Computed values

crystal, system, functional, remark, quadrupole coupling eQVzz/h of ⁹¹Zr [MHz], field-gradient asymmetry η, net spin on the atom (in its Voronoi cell) [electrons], net s spin on the atom (in its PAW sphere) [electrons], net p spin on the atom (in its PAW sphere) [electrons], net d spin on the atom (in its PAW sphere) [electrons]
monoclinic zirconium dioxide, "La–Ge complex (LaZr–GeZr), charge 0, spin 1/2, about C1 symmetry, nucleus: Zr with 7 O at 2.02 to 2.37 Å, 2.13 Å from the atom with the most spin", HSE06, "a lower, rearranged state exists", -42.1, 0.59, -0.018, -0.003, -0.001, -0.013